{"formula": "Mo5S7SeTe2", "case": "2D sheet", "xc": "DFT-HSE06", "calculated widest DOS gap near the Fermi level EF [eV]": 1.971, "calculated occupied-unoccupied gap [eV]": 1.971}
{"formula": "Zr2AgAuZn4", "sg": "Amm2", "xc": "PET-OMAD-S (machine-learned potential)", "ΔE_mix vs. Cmcm ZrAuZn2 and Cmcm ZrAgZn2 [meV/atom]": 0.503}